Computed values

compound & system & functional & remark & ⁶⁷Zn C_Q [MHz] \\
\hline
low-density amorphous structure of InGaZnO4 at 5.53 grams per cubic centimetre & Zn atom (bonded to 4 O; 3.48 Å from the defect) at an O vacancy holding two H (charge 0; as two H on metals; the missing O was bonded to 2 In, 1 Ga and 1 Zn; nearest metals Ga at 1.7 Å, Zn at 2.1 Å, In at 2.5 Å, In at 2.8 Å and Ga at 2.9 Å) & HSE06 on r²SCAN geometries & such values missed their lab check; a learned potential made the glass & 24.2 \\